Computed values

| Compound | System | Theory | Remark | Result |
|---|---|---|---|---|
| a-InGaZnO (In:Ga:Zn = 2:2:1) | O atom (bonded to 2 In, 1 Ga and 1 Zn at 1.93 to 2.31 Å), melt-quench model no. 2, without defects | LAK on r2SCAN geometries | such values missed their lab check; a learned potential made the glass | NQCC C_Q for ¹⁷O -1.67 MHz |
| a-In-Zn-O (cation ratio In:Zn = 1:3) | O atom (bonded to 1 In and 3 Zn; to 1 In and 4 Zn without the defect; 2.96 Å from the defect) at interstitial H (charge -1; as a hydroxyl; nearest metals Zn at 2.2 Å, Zn at 2.3 Å, In at 2.5 Å, In at 2.6 Å and In at 2.6 Å) | DFT-r2SCAN | such values missed their lab check; a learned potential made the glass; it may ionize in a larger cell; metals trap two of the electrons, and in HSE06 such forms are almost never as stable as charge +1; includes a lasting rearrangement of the glass | NQCC C_Q for ¹⁷O 2.09 MHz; quadrupolar asymmetry 0.86 |
| amorphous In-Ga-Zn oxide (In:Ga:Zn = 1:3:6) | O atom (bonded to 1 Ga and 2 Zn at 1.79 to 1.95 Å), defect-free, quenched sample 2 | HSE06 on r2SCAN geometries | such values missed their lab check; a learned potential made the glass; the sign means little, as η is near 1 | NQCC C_Q for ¹⁷O 4.33 MHz |
| a-InGaZnO (In:Ga:Zn = 2:1:2) | O atom (bonded to 1 In and 2 Zn; 2.31 Å from the defect) at interstitial H (charge +1; as a hydroxyl; nearest metals Zn at 2.5 Å, Zn at 2.6 Å, In at 2.8 Å, Zn at 2.9 Å and Zn at 3.0 Å) | DFT-r2SCAN | such values missed their lab check; a learned potential made the glass | NQCC C_Q for ¹⁷O 3.14 MHz; quadrupolar asymmetry 0.38 |